Simulation summary

MnFePt₂ (#123)
functional: DFT (r2SCAN)
bulk modulus B: 194 GPa

CuFe5S8 (C2)
functional: DFT (r2SCAN)
E_f: -0.49 eV atom⁻¹

Cr₃TeBr₇ (#156)
functional: DFT (r2SCAN)
remark: the magnetic order is undecided
maximum local magnetic moment: 2.97 μ_B
saturation magnetization: 0.34 T
FM stabilisation energy against the most favourable competing order: 0.0 meV per magnetic atom

MnGeAs2 (I-42d)
functional: a study of an altermagnet's splitting in HSE06 (with r²SCAN's k-mesh correction)
HSE06-calculated average altermagnetic (AM) splitting of opposite-spin bands: 0.038 eV

MnB₂O₄ (#20)
functional: r²SCAN+U
E_f: -2.45 eV atom⁻¹

USiTe₃ (#148)
functional: DFT (PBE)
calculated density: 5.90 g cm⁻³
decomposition energy (negative if stable): 118 meV/atom
cohesion energy: 3.92 eV atom⁻¹
density of states at the Fermi energy: 0.62 per eV per atom

CsLiPtSe₃ (#12)
functional: DFT (PBE)
mean atomic volume: 28.1 Å3/atom

Tl₂CuAuS₂ (#12)
functional: r²SCAN+rVV10
E_f: -0.27 eV atom⁻¹